Computed values

La5AgIn4 [P4/mmm, tetragonal], (110) surface, 5.2 Å film
functional: r2SCAN
mean distance to the nearest neighbour: 3.258 Å
distance between the film's outermost nuclei: 3.535 Å
shortest distance between two atoms: 3.053 Å

UNI [P4/nmm, tetragonal], ultrathin sheet, 1 layer
functional: rVV10
mean distance to the nearest neighbour: 2.671 Å
height between the outermost atoms: 6.351 Å
lattice constant a: 3.942 Å

TiMnRuSn [F-43m, cubic], (110) surface, 8.7 Å film
functional: PBEsol
mean distance to the nearest neighbour: 2.524 Å
distance between the film's outermost nuclei: 7.285 Å
shortest distance between two atoms: 2.335 Å

SrMgAgSn2 [I-4m2, tetragonal], (100) surface, 13.8 Å film
functional: r2SCAN
mean distance to the nearest neighbour: 2.939 Å
distance between the film's outermost nuclei: 12.18 Å
shortest distance between two atoms: 2.768 Å

Sr4Ag [I4/m, tetragonal], (001) surface, 4.0 Å film
functional: r2SCAN
mean distance to the nearest neighbour: 3.227 Å
distance between the film's outermost nuclei: 2.441 Å
shortest distance between two atoms: 3.227 Å

V2WSi2, (100) slab, about 10 Å thick (on the ordered crystal's own axes), with Mo for the outermost V
functional: PBEsol
mean distance to the nearest neighbour: 2.431 Å
height between the outermost atoms: 8.417 Å
distance from a replaced site to the nearest atom of the rest of the film: 2.403 Å

Pb3Sn2S4Se [I4mm, tetragonal], (100) surface, 8.3 Å film
functional: HSE06
mean distance to the nearest neighbour: 2.682 Å
distance between the film's outermost nuclei: 7.636 Å
shortest distance between two atoms: 2.575 Å

Be2ZnSe3 [Cc, monoclinic], (010) surface, 5.6 Å film
functional: HSE06
mean distance to the nearest neighbour: 2.203 Å
distance between the film's outermost nuclei: 3.892 Å
shortest distance between two atoms: 2.137 Å